Calculated properties

r2SCAN+rVV10 on rescaled rev-vdW-DF2 geometries run on Al-terminated θ-CuAl₂(001) surface with one Al atom at 2.3 Å depth replaced by P (remark: the same calculation in rev-vdW-DF2 missed its lab check on pure metals) finished: substitution energy (P taken from gaseous PH3 minus 3/2 H2, Al returned to solid Al) = 0.63 eV, segregation energy (from the like site 4.7 Å deep, negative if this site is favored) = 0.07 eV
transition-state theory on HSE06-D3(BJ)//r2SCAN+rVV10 run on hydroxylated HfO₂ (monoclinic) (001), 7.6 bridging OH/nm^2, reaction O-Hf(C5H5)(NMe2)2* + H2O → O-Hf(C5H5)(NMe2)(OH)* + HNMe2 (co-reactant's ligand exchange; following O-H* + HfCp(NMe2)3 → O-Hf(C5H5)(NMe2)2* + HNMe2; the grafted Hf is bonded to two O and one OH of the surface), 1.06 nm² cell (remark: r2SCAN+rVV10 missed its lab check on barriers; a higher saddle may lie on the way; the barrier may be largely the molecule's release from another site) finished: log10 of the rate constant of crossing the barrier in s⁻¹ (from the adsorbed state, 300 °C) = 5.0, log10 of the rate constant of crossing the barrier in s⁻¹ (from the adsorbed state, 400 °C) = 6.1
r2SCAN+SOC + Boltzmann transport with a constant relaxation time run on Ga₂NiCa (space group Cmcm, #63), r2SCAN structure, axes a < c < b (remark: the same calculation in r2SCAN missed its lab check on Hall coefficients for a constant mean free path) finished: ordinary weak-field Hall coefficient at 295 K (negative if electron-like) (field along a) = 0.078 ×10⁻¹⁰ m³/C, ordinary weak-field Hall coefficient at 295 K (negative if electron-like) (field along b) = 2.84 ×10⁻¹⁰ m³/C, ordinary weak-field Hall coefficient at 295 K (negative if electron-like) (field along c) = -0.101 ×10⁻¹⁰ m³/C, ordinary weak-field Hall coefficient at 295 K (negative if electron-like) (averaged over directions) = 0.940 ×10⁻¹⁰ m³/C
r2SCAN run on gallium arsenide (space group F4̄3m, #216), ordered alloy with Mg on 1 of 8 Ga sites, neutral Ga7MgAs8 cell of symmetry F-43m, in shear on (111) along [11-2], other stresses relaxed (remark: on a k-mesh that may miss the band edges) finished: calculated band gap (from the highest filled to the lowest empty level, so zero if the guest adds carriers, at 17.5% shear strain) = 0.00 eV, calculated band gap (from the highest filled to the lowest empty level, so zero if the guest adds carriers, at 21% shear strain) = 0.00 eV, calculated band gap (from the highest filled to the lowest empty level, so zero if the guest adds carriers, at 24.5% shear strain) = 0.00 eV, calculated band gap (from the highest filled to the lowest empty level, so zero if the guest adds carriers, at 28% shear strain) = 0.00 eV, calculated band gap (from the highest filled to the lowest empty level, so zero if the guest adds carriers, at 31.5% shear strain) = 0.00 eV, calculated band gap (from the highest filled to the lowest empty level, so zero if the guest adds carriers, at 33.2% shear strain) = 0.00 eV
LC-ωPBE-D3(BJ)/SMD//B3LYP-D4 run on aqueous silicon oxynitride etch step in which water breaks the Si-N bond of the model cluster Si(OSiH₃)(NH₂)₂-NHSiH₃ with the help of H₃PO₄, 3 further explicit waters, etchant at 1 mol/L, associative path (remark: this method missed its lab check) finished: Gibbs energy of the seventh intermediate relative to the separated reactants (adduct, 25 °C) = -16.4 kJ/mol, Gibbs energy of the eighth transition state relative to the separated reactants (Si-N breaks, 25 °C) = 6.7 kJ/mol, Gibbs energy of the product complex relative to the separated reactants (25 °C) = -78.9 kJ/mol
HSE06-D3//r2SCAN+rVV10 run on clean NiO(100) with adsorbed H₂S, coverage 0.73 per nm², intact (remark: not checked against measurements; no Hubbard U) finished: adsorption energy (negative if bound) = -0.61 eV
r2SCAN+rVV10 run on bare W(110), inhibitor layer of butylamine (bound by BuNH2 → C4H10N* + ½ H2), 1.48 nm² cell, 0.7 molecules per nm² (remark: this form may be reached only by further steps) finished: work function = 4.37 eV
DD-r2SCAN run on diamond cubic silicon (space group Fd3̄m, #227), Cuᵢ defect, net spin 0 μB at charge +1 and 1 μB at charge 0 (remark: such barriers missed their lab check, and real ones can be far lower) finished: Marcus capture barrier (electron capture at charge +1) = 0.88 eV
HSE06 ΔSCF on r2SCAN geometries run on amorphous mixed oxide of indium, gallium and zinc in the atomic proportions 3:1:2, O atom (of those within 4 Å) whose 1s level changes most at an O vacancy holding one H (charge -1; with two electrons trapped on metals) (remark: not checked against measurements; a learned potential made the glass; most sites may ionize in a larger cell; some sites include a lasting rearrangement of the glass; most sites are probably less stable than at charge +1) finished: scatter (1σ) of the core-level O 1s binding-energy shift (over 10 sites) = 0.48 eV
HSE06 run on cubic diamond (carbon), Va(C)-Va(C) associate, in its lowest form at each charge (remark: the spin is unsure) finished: transition level above the valence band top at a hydrostatic volume change of -1.5% (-1/-2) = 3.109 eV, transition level above the valence band top at a hydrostatic volume change of +1.5% (-1/-2) = 3.097 eV, transition level above the valence band top at +2% biaxial strain in the (001) plane in the most favourable orientation (-1/-2) = 2.922 eV, transition level above the valence band top at -1% strain under uniaxial stress along [110] in the most favourable orientation (-1/-2) = 3.097 eV, transition level above the valence band top at +1% strain under uniaxial stress along [110] in the most favourable orientation (-1/-2) = 3.082 eV
RPBE//rev-vdW-DF2 run on the reaction CuCl* + Al* → AlCl* + Cu* on Cu(111) (remark: this method puts whole depositions too far uphill) finished: reaction energy (each species adsorbed separately) = -1.18 eV
r2SCAN+rVV10 run on single Rh atom on freestanding graphene with a divacancy reconstructed into three pentagons and three heptagons, at the transition state for passing through (remark: the spin state depends on the k-mesh) finished: Hirshfeld moment of Rh = 0.05 μB, net spin moment = 0.99 μB
r2SCAN + Boltzmann transport with a constant mean free path run on Ti₂P (space group P6̄2m, #189), r2SCAN structure (remark: not checked against measurements) finished: transverse orbital magnetoresistance Δρ/ρ (averaged over three axes, with field times mean free path at 100 T nm) = 1.8 %, transverse orbital magnetoresistance Δρ/ρ (averaged over three axes, with field times mean free path at 1000 T nm) = 52 %, longitudinal orbital magnetoresistance Δρ/ρ (averaged over three axes, with field times mean free path at 100 T nm) = 0.84 %, longitudinal orbital magnetoresistance Δρ/ρ (averaged over three axes, with field times mean free path at 1000 T nm) = 17 %
r2SCAN+rVV10 run on substrate-free Hf₀.₅Zr₀.₅O₂ film 6 cation layers thick, cut parallel to the (001) plane of the tetragonal P42/nmc crystal, indexed on a 3.6 × 3.6 × 5.2 Å cell, Hf and Zr in alternate planes, with 1 × (O replaced by NH) on each face per 26 Å² cell (remark: not checked against measurements) finished: mean bond length in cation layer 1 (counted from the surface, mean of both faces) = 2.074 Å, mean bond length in cation layer 2 (counted from the surface, mean of both faces) = 2.121 Å, mean bond length in cation layer 3 (counted from the surface, mean of both faces) = 2.135 Å
detailed balance with unit sticking on optB88-vdW//rev-vdW-DF2 run on CHCNH2 adsorbed on Ni/Si-terminated NiSi(111) (remark: the same calculation in rev-vdW-DF2 missed its lab check on binding energies) finished: log10 of the desorption rate constant in s⁻¹ (200 °C) = -14.1, log10 of the desorption rate constant in s⁻¹ (300 °C) = -8.4, log10 of the desorption rate constant in s⁻¹ (400 °C) = -4.5
ωB97X-D3(BJ) run on gas-phase RhH(CO)₃ + NH₃ → RhH₂(NH₂)(CO)₃ oxidative addition transition state, singlet path finished: N-H distance (breaking bond) = 1.58 Å, N-H Mayer bond order (breaking bond) = 0.36, Rh-N distance (forming bond) = 2.12 Å, Rh-N Mayer bond order (forming bond) = 0.62, Rh-H distance (forming bond) = 1.59 Å, Rh-H Mayer bond order (forming bond) = 0.61
HSE06 on r2SCAN+rVV10 geometries run on antipolar orthorhombic (Pbca) ZrO2 with La on 12.5% of the cation sites and compensating vacancies on 3.12% of the O sites, with the dopants filling adjacent cation planes in turn, normal to the polar phase's a axis, stress-free, Zr28La4O62 cell (remark: not checked against measurements; a more distorted form of the stress-free polar phase is lower) finished: highest filled level relative to the polar Pca21 phase's (aligned at the anions) = -0.08 eV, lowest empty level relative to the polar Pca21 phase's (aligned at the anions) = -0.10 eV
RPBE on r2SCAN geometries run on titanium trialuminide (space group I4/mmm, #139), La(Ti) defect (remark: not checked against measurements) finished: solution energy (against bulk La and bulk Ti) = 2.39 eV
PBEsol run on rutile cell of 8 TiO₂ formula units in which 1 Al and 1 P occupy Ti sites, lowest arrangement found, stress-free, space group P1, the ideal rutile cell's axes a ≤ b (remark: not checked against measurements) finished: lattice constant a = 4.567 Å, lattice constant b = 4.627 Å, lattice constant c = 2.927 Å, volume per formula unit = 30.90 Å³, largest deviation of a cell angle from 90° = 1.7 degrees
HSE06 (partly with r2SCAN force constants) + T-matrix and Boltzmann transport run on α-alumina, Zn(Al) defect, charge -1, no free-carrier scattering, 1e20 defects/cm³, averaged over directions (remark: the same calculation in r2SCAN missed its lab check on dopants that give free carriers; the defect's scattering is probably a little low) finished: reduction of the lattice thermal conductivity at 300 K = 19 %, added thermal resistivity at 300 K = 6.3 m K/kW
r2SCAN+rVV10 run on 5-layer stack of WSe2 in AbA BcB AbA BcB CaC stacking, sites lettered from the bottom, anions in capitals finished: lattice constant (fixed at the lone layer's) = 3.303 Å, electrostatic potential step (vacuum above minus below) = -96.4 mV, out-of-plane 2D polarization (positive upward) = -0.854 pC/m
B3LYP-D4/C-PCM with no outer waters run on aqueous-phase [Cu(C₇H₅O₂)(H₂O)₂], T-shaped, singlet, ligand bound by 1 carboxyl O; ligand, in any protonation state: benzoate finished: O-H bond length of the most positive H = 0.972 Å, zero-point energy = 401.0 kJ/mol, coordination number of Cu = 3
r2SCAN+rVV10//rev-vdW-DF2 run on *CH₃CH₂I → *CH₂CH₂I + *H over Mo(110) (remark: not checked against measurements) finished: reaction energy (each species adsorbed separately) = 0.28 eV
r2SCAN+rVV10//rev-vdW-DF2 run on reaction Ti(CH3)* + H* → Ti* + CH4* on Si-terminated C54-TiSi2(111) (remark: the same calculation in rev-vdW-DF2 missed its lab check; the saddle is only one stage's, and another may be higher; DFT didn't follow the whole path) finished: activation barrier from the separately adsorbed reactants = 0.42 eV